Relaxed structures from a DFT study of Ti on Si's site next to interstitial O in SiC (P63mc)

They can include metastable forms and reference structures, such as a clean host or a free molecule. Learned potentials proposed many of the starting structures, and made any amorphous part.

A periodic cell (C200OSi199Ti, charge -2), relaxed in r2SCAN:
401
Lattice="15.3894 0 0 -7.6947 13.3276 0 0 0 20.1543" pbc="T T T"
Si 3.077 0.001 0.009
Si 6.156 0.002 0
Si 9.234 0.002 0.002
Si 12.312 0.003 0.002
Si -0.002 5.329 0.002
Si 3.077 5.329 0.005
Si 6.157 5.331 -0.002
Si 9.233 5.332 -0.001
Si -1.54 7.995 0.002
Si 1.538 7.996 0.005
Si 4.617 7.996 0.004
Si 7.695 7.995 -0.002
Si -3.08 10.66 0
Si -0.001 10.663 0.005
Si 3.079 10.663 0.005
Si 6.157 10.664 0.005
C 3.077 0 1.903
C 6.162 0.004 1.88
C 9.236 0.002 1.887
C 12.31 0.003 1.886
C 15.376 0.006 1.858
C 1.527 2.674 1.858
C 4.637 2.679 1.85
C 7.697 2.668 1.884
C 10.768 2.669 1.883
C 13.829 2.678 1.85
C -0.003 5.331 1.886
C 3.077 5.329 1.89
C 6.159 5.334 1.884
C 9.233 5.332 1.886
C 12.307 5.334 1.883
C -1.539 7.994 1.887
C 1.539 7.996 1.89
C 4.617 7.997 1.89
C 7.694 7.993 1.884
C 10.772 7.993 1.884
C 9.232 10.638 1.85
C -3.078 10.655 1.88
C 0 10.662 1.891
C 3.078 10.663 1.89
C 6.157 10.664 1.89
Si -0.025 1.791 2.49
Si 3.087 1.819 2.484
Si 6.155 1.78 2.515
Si 9.233 1.779 2.52
Si 12.309 1.781 2.516
Si -1.543 4.443 2.516
Si 1.534 4.436 2.54
Si 4.621 4.444 2.519
Si 7.695 4.443 2.52
Si 10.771 4.443 2.519
Si -3.08 7.107 2.52
Si -0.001 7.103 2.524
Si 3.078 7.104 2.525
Si 6.157 7.107 2.52
Si 9.233 7.108 2.52
Si -4.619 9.773 2.515
Si -1.54 9.77 2.526
Si 1.54 9.773 2.524
Si 4.62 9.776 2.525
Si 7.695 9.77 2.519
Si -6.187 12.411 2.484
Si -3.06 12.429 2.528
Si 0.003 12.442 2.526
Si 3.082 12.442 2.524
Si 6.159 12.447 2.54
C -0.096 1.833 4.324
C 3.137 1.965 4.298
C -6.289 12.294 4.298
C 6.171 1.779 4.411
C 9.234 1.779 4.415
C 12.291 1.781 4.412
C 1.528 4.445 4.423
C 7.698 4.445 4.415
C 10.77 4.444 4.415
C -1.553 4.458 4.412
C 4.638 4.473 4.414
C -3.079 7.107 4.415
C 0.002 7.104 4.416
C 3.079 7.108 4.416
C 6.156 7.108 4.414
C 9.233 7.104 4.415
C -1.525 9.747 4.418
C 7.679 9.74 4.414
C -4.611 9.76 4.411
C 1.543 9.771 4.416
C 4.617 9.772 4.416
C -2.947 12.363 4.377
C 0.03 12.44 4.418
C 3.082 12.44 4.416
C 6.149 12.447 4.423
Ti 3.028 0.029 4.983
Si 9.247 -0.001 5.039
Si 12.322 0 5.038
Si 4.636 2.693 5.027
Si 7.698 2.665 5.037
Si 10.769 2.665 5.038
Si 13.833 2.676 5.022
Si -3.079 5.335 5.038
Si 0.005 5.322 5.038
Si 3.067 5.321 5.037
Si 6.161 5.341 5.04
Si 9.235 5.331 5.038
Si -4.614 7.994 5.037
Si -1.532 7.985 5.039
Si 1.54 7.993 5.037
Si 4.616 7.997 5.037
Si 7.689 7.987 5.04
Si 9.219 10.632 5.027
Si -3.061 10.65 5.037
Si 0.004 10.66 5.037
Si 3.082 10.663 5.037
Si 6.16 10.676 5.037
Si -1.52 13.319 5.037
Si 0.059 0.049 5.079
Si 1.526 2.59 5.079
O 1.507 0.907 5.707
C 6.179 0 6.932
C 9.236 0.001 6.931
C 12.29 0.003 6.932
C -1.538 2.665 6.929
C 4.618 2.668 6.931
C 7.698 2.667 6.93
C 10.77 2.667 6.93
C -0.013 5.349 6.932
C 3.091 5.349 6.931
C 6.161 5.334 6.932
C 9.234 5.331 6.93
C 12.309 5.332 6.93
C -4.616 7.993 6.93
C -1.539 7.994 6.931
C 1.539 7.997 6.929
C 4.618 7.996 6.929
C 7.695 7.991 6.932
C -3.066 10.642 6.932
C 6.146 10.642 6.931
C 0.003 10.661 6.929
C 3.077 10.661 6.929
C 9.232 10.66 6.931
C 1.541 2.788 7.022
C 7.59 13.264 7.022
C -4.532 13.279 7.095
Si 1.538 0.889 7.475
Si 4.639 0.88 7.584
Si 7.701 0.887 7.557
Si 10.769 0.888 7.558
Si 13.829 0.878 7.579
Si -0.001 3.578 7.579
Si 3.081 3.58 7.58
Si 6.153 3.552 7.557
Si 9.234 3.554 7.557
Si 12.318 3.551 7.555
Si -1.54 6.223 7.558
Si 1.539 6.217 7.555
Si 4.619 6.225 7.555
Si 7.696 6.219 7.56
Si 10.773 6.219 7.557
Si -3.073 8.88 7.557
Si 0 8.884 7.555
Si 3.079 8.885 7.555
Si 6.152 8.881 7.555
Si 9.234 8.889 7.557
Si -4.599 11.536 7.584
Si 7.674 11.535 7.58
Si -1.539 11.551 7.556
Si 1.54 11.551 7.555
Si 4.619 11.552 7.555
C 1.534 0.892 9.458
C 4.637 0.901 9.485
C 7.7 0.889 9.458
C 10.771 0.889 9.458
C 13.838 0.897 9.478
C -0.014 3.561 9.478
C 3.093 3.56 9.479
C 6.161 3.557 9.458
C 9.234 3.555 9.456
C 12.308 3.556 9.457
C -1.54 6.221 9.458
C 1.539 6.218 9.458
C 4.619 6.222 9.457
C 7.696 6.219 9.458
C 10.772 6.219 9.456
C -3.076 8.88 9.458
C 0 8.885 9.455
C 3.078 8.885 9.455
C 6.155 8.882 9.457
C 9.234 8.879 9.458
C -4.617 11.527 9.485
C 7.697 11.535 9.479
C -1.54 11.551 9.459
C 1.539 11.551 9.455
C 4.619 11.551 9.458
Si 0.009 0.006 10.066
Si 3.069 0.005 10.057
Si 6.159 0.003 10.084
Si 9.235 0.001 10.076
Si 12.312 0.003 10.081
Si 1.538 2.655 10.066
Si 4.624 2.669 10.09
Si 7.696 2.666 10.075
Si 10.773 2.666 10.075
Si 13.846 2.668 10.086
Si -3.078 5.33 10.075
Si -0.002 5.33 10.081
Si 3.081 5.33 10.082
Si 6.156 5.331 10.075
Si 9.234 5.331 10.076
Si -4.617 7.996 10.075
Si -1.539 7.995 10.076
Si 1.539 7.994 10.074
Si 4.618 7.996 10.076
Si 7.695 7.996 10.075
Si -3.079 10.658 10.084
Si -0.001 10.663 10.075
Si 3.08 10.663 10.074
Si 6.159 10.66 10.082
Si 9.234 10.654 10.09
C 3.08 -0.001 11.966
C 1.539 2.669 11.97
C 4.62 2.669 11.98
C 7.695 2.665 11.968
C 10.772 2.665 11.968
C 13.847 2.667 11.978
C -3.078 5.332 11.968
C 0 5.335 11.973
C 3.078 5.335 11.974
C 6.156 5.332 11.969
C 9.234 5.331 11.968
C -4.616 7.996 11.968
C -1.537 7.997 11.969
C 1.539 7.998 11.968
C 4.616 7.997 11.969
C 7.694 7.996 11.969
C -3.073 10.659 11.976
C 0.001 10.661 11.969
C 3.077 10.661 11.968
C 6.152 10.66 11.974
C 9.233 10.658 11.98
C -1.534 13.325 11.976
C 1.539 13.326 11.969
C 4.613 13.326 11.973
C 7.692 13.326 11.97
Si 0.002 1.776 12.594
Si 3.076 1.775 12.593
Si 6.156 1.776 12.6
Si 9.234 1.776 12.595
Si 12.311 1.776 12.598
Si -1.538 4.443 12.598
Si 1.539 4.441 12.597
Si 4.616 4.444 12.6
Si 7.694 4.442 12.595
Si 10.773 4.442 12.595
Si -3.077 7.109 12.595
Si 0.001 7.109 12.598
Si 3.077 7.109 12.598
Si 6.155 7.109 12.596
Si 9.234 7.109 12.595
Si -4.616 9.774 12.6
Si -1.537 9.774 12.599
Si 1.539 9.774 12.596
Si 4.616 9.774 12.598
Si 7.694 9.774 12.6
Si -6.155 12.442 12.593
Si -3.08 12.44 12.596
Si 0.001 12.438 12.599
Si 3.078 12.438 12.598
Si 6.157 12.44 12.597
C -0.001 1.777 14.492
C 3.078 1.777 14.493
C 6.157 1.776 14.495
C 9.233 1.776 14.491
C 12.31 1.776 14.494
C -1.539 4.445 14.494
C 1.539 4.444 14.494
C 4.617 4.445 14.496
C 7.694 4.443 14.492
C 10.772 4.443 14.492
C -3.077 7.109 14.491
C 0.001 7.11 14.494
C 3.077 7.11 14.495
C 6.154 7.109 14.492
C 9.233 7.108 14.492
C -4.616 9.773 14.495
C -1.537 9.773 14.496
C 1.539 9.774 14.494
C 4.615 9.773 14.495
C 7.693 9.773 14.496
C -6.156 12.439 14.493
C -3.077 12.439 14.494
C 0.001 12.438 14.496
C 3.076 12.438 14.494
C 6.154 12.438 14.494
Si 0 0 15.113
Si 3.078 0 15.114
Si 6.156 -0.001 15.116
Si 9.234 -0.001 15.116
Si 12.31 -0.001 15.115
Si -1.539 2.666 15.112
Si 1.539 2.665 15.113
Si 4.616 2.665 15.114
Si 7.695 2.665 15.114
Si 10.772 2.665 15.113
Si -3.078 5.332 15.113
Si 0.001 5.333 15.115
Si 3.077 5.333 15.116
Si 6.155 5.332 15.114
Si 9.233 5.331 15.113
Si -4.616 7.997 15.114
Si -1.538 7.997 15.116
Si 1.539 7.998 15.118
Si 4.616 7.997 15.117
Si 7.693 7.997 15.114
Si -6.156 10.663 15.114
Si -3.077 10.663 15.116
Si 0.001 10.662 15.118
Si 3.077 10.662 15.118
Si 6.154 10.662 15.116
C -0.001 0 17.001
C 3.078 0 17.001
C 6.156 0 17.004
C 9.233 0 17.004
C 12.309 -0.001 17.002
C 1.538 2.666 17.001
C 4.617 2.666 17.002
C 7.696 2.666 17
C 10.77 2.665 17
C 13.848 2.667 16.998
C -3.079 5.333 17
C -0.001 5.334 17.002
C 3.077 5.333 17.003
C 6.155 5.333 17.001
C 9.233 5.332 17.001
C -4.616 7.996 17
C -1.539 7.997 17.004
C 1.539 7.997 17.006
C 4.616 7.997 17.006
C 7.693 7.996 17.001
C -6.156 10.662 17.002
C -3.077 10.662 17.004
C 0 10.662 17.006
C 3.077 10.662 17.007
C 6.154 10.662 17.003
Si 1.539 0.889 17.634
Si 4.615 0.888 17.635
Si 7.695 0.889 17.635
Si 10.772 0.889 17.635
Si 13.848 0.89 17.63
Si -0.002 3.556 17.63
Si 3.077 3.556 17.632
Si 6.158 3.556 17.629
Si 9.233 3.555 17.633
Si 12.308 3.556 17.628
Si -1.54 6.22 17.635
Si 1.538 6.22 17.638
Si 4.616 6.22 17.637
Si 7.694 6.22 17.634
Si 10.772 6.22 17.633
Si -3.079 8.885 17.635
Si 0 8.885 17.639
Si 3.077 8.885 17.639
Si 6.155 8.886 17.637
Si 9.233 8.882 17.629
Si -4.617 11.552 17.635
Si -1.539 11.551 17.638
Si 1.539 11.551 17.639
Si 4.616 11.551 17.638
Si 7.693 11.551 17.632
C 1.538 0.889 19.524
C 4.617 0.889 19.526
C 7.696 0.89 19.527
C 10.771 0.89 19.528
C 13.844 0.892 19.516
C -0.006 3.558 19.516
C 3.078 3.556 19.52
C 6.163 3.559 19.516
C 9.233 3.556 19.526
C 12.302 3.56 19.515
C -1.541 6.22 19.528
C 1.538 6.22 19.531
C 4.616 6.22 19.53
C 7.695 6.22 19.526
C 10.771 6.22 19.526
C -3.079 8.883 19.527
C -0.001 8.885 19.532
C 3.077 8.885 19.532
C 6.155 8.885 19.53
C 9.233 8.877 19.516
C 7.693 11.549 19.52
C -4.617 11.551 19.526
C -1.539 11.551 19.53
C 1.539 11.551 19.532
C 4.616 11.551 19.531
Si 15.382 0.003 20.145
Si 1.533 2.67 20.145
Si 4.625 2.672 20.138
Si 13.839 2.672 20.138
Si 9.232 10.652 20.138
Si 7.695 2.668 20.152
Si 10.771 2.668 20.152
Si 12.309 5.332 20.152
Si 10.771 7.995 20.152
